DFT results

## Cd4LaGd3Pd8 (space group Pm-3m)
MACE-MPA-0 (machine-learned potential) results
remark: doubtful: the cell and its end members may not have kept one structure
mixing energy relative to CdLaPd2 and CdGdPd2 in the R-3m structure: 11.32 meV/atom